{"formula": "m-hafnium dioxide", "case": "Si_Hf defect", "xc": "DFT-HSE06", "remark": "some electrons of Si_Hf(-2) may be the host's own", "M_tot (q = -2) [Bohr magnetons]": 0}